First-principles data

r²SCAN gives CsNa2Cl3·2H2O [C2/c] a mean phonon frequency (Cs) of 53 cm-1, a mean phonon frequency (Na) of 164 cm-1, a mean phonon frequency (O) of 359 cm-1, a mean phonon frequency (H) of 1660 cm-1 and a mean phonon frequency (Cl) of 124 cm-1.
r²SCAN predicts that defect zinc-blende Si3P4 has an elastic constant (C11) of 137 GPa, an elastic constant (C12) of 49.0 GPa and an elastic constant (C44) of 77.0 GPa.